{"formula": "YScAl4N6", "sg": "Pm", "case": "-1.2% uniaxial strain along [001]", "xc": "PBEsol", "longest Al–neighbour distance in the first coordination sphere [angstrom]": 2.221, "strain averaged over the two transverse directions [%]": 0.205}
{"formula": "Co3GeTe2", "sg": "P63/mmc", "xc": "r2SCAN+rVV10", "mean atomic volume [A^3/atom]": 17.8}
{"formula": "CaAuP", "sg": "I-4m2, No. 119", "xc": "AM05+U+SOC", "N(E) within ~0.2 eV of EF [states/eV per atom]": 0.264}
{"formula": "IrCo12Ga3", "sg": "P4/mmm, No. 123", "xc": "PBEsol+DMFT", "max. long-lived d moment (PM state) [μ_B]": 0.750, "maximum equal-time d-shell moment [μ_B]": 1.572, "quasiparticle mass renormalization": 2.134}
{"formula": "BaSc4O7", "sg": "Pmmn, No. 59", "xc": "r2SCAN", "formation energy [eV per atom]": -3.64}
{"formula": "RhCo2", "sg": "Fd-3m, No. 227", "xc": "PBEsol", "elastic stiffness coefficient c44 [GPa]": 106.3, "maximum spin magnetic moment on a single atom [μ_B]": 1.838, "Poisson's ratio (Hill)": 0.325, "polycrystalline P-wave velocity [km/s]": 6.027, "transverse elastic wave velocity in the polycrystal [km/s]": 3.069, "Debye temperature (elastic) [K]": 450.9}
{"formula": "Ga2Al2P3Sb", "sg": "Cm, No. 8", "xc": "r2SCANh", "calculated smallest valence-to-conduction band gap at the same k-point [eV]": 1.636}
{"formula": "Sn4B2TeSe", "sg": "P-6m2, No. 187", "xc": "PET-MAD-S 1.6 (machine-learned potential)", "formation energy [eV per atom]": 0.39}
{"formula": "AgGaS2", "sg": "P3m1, No. 156", "xc": "AFQMC", "cohesive energy (E_coh) [eV per atom]": 3.486}
{"formula": "Pd5AuSb3", "sg": "P6_3/mcm, No. 193", "case": "at 2.5 GPa", "xc": "r2SCAN", "N(E) within ~0.4 eV of EF [states/eV per atom]": 0.372}
{"formula": "In2Al2NAs3", "sg": "Pmm2, No. 25", "case": "on the lattice of In2Al2NP3", "xc": "r2SCAN", "N(E) within ~0.2 eV of EF [states/eV per atom]": 0.018}
{"formula": "Cd2InSbO6", "sg": "R3, No. 146", "case": "+2.25% uniaxial strain along [0001], other dimensions held", "xc": "PBEsol", "hole effective mass (harmonic mean over directions) [m_0]": 2.060, "E_strain [meV atom⁻¹]": 3.192, "uniaxial stress (tension positive) [GPa]": 3.973}
{"formula": "Sr2CrSbO6", "sg": "C2/m", "case": "spins parallel", "xc": "r2SCAN", "net magnetization [μB/atom]": 0.30}
{"formula": "Al2TeS", "sg": "P4/mmm, No. 123", "xc": "r2SCAN", "D_calc [g cm⁻³]": 4.133, "nearest-neighbor distance averaged over all atoms [angstrom]": 2.777, "unit-cell parameter a [angstrom]": 3.931, "length of lattice vector c [angstrom]": 5.553, "average of the 6 shortest interatomic distances from the Al site [angstrom]": 2.779}
{"formula": "TaNbSi2P2", "sg": "Pm, No. 6", "xc": "r2SCAN", "remark": "doubtful: the cell's symmetry or starting geometry may have kept it from a lower structure", "shear modulus (VRH average) [GPa]": 69.41, "Young's modulus (Voigt–Reuss–Hill average) [GPa]": 178.2}
{"formula": "BeHg3TeSe3", "sg": "Cm", "xc": "PBEsol", "formation energy [eV per atom]": -0.23}